amorphous phase of InGaZnO₄ (270 K/ps quench), O atom (neighbours Ga at 1.83 Å (which has 4 O), Zn at 1.96 Å (4 O), In at 2.13 Å (6 O)), quenched sample no. 1, free of defects, convolved with a 1 eV broadening function, energies calibrated on the observed peak of ZnO
functional: r2SCAN with half a core hole
remark: such values missed their lab check; a learned potential made the glass
photon energy at which the O K-edge absorption cross section first reaches 0.25 Mb: 532.27 eV
O K-edge absorption centroid position in the 528–548 eV window: 538.59 eV
E_peak (O K-edge XAS, peak 1 of 5): 534.4 eV
O K-edge NEXAFS peak energy (2nd peak out of 5): 536.5 eV
energy of the 3rd of 5 peaks in the O K-edge XAS spectrum: 538.3 eV
O K-edge NEXAFS peak position (4th of 5): 541.9 eV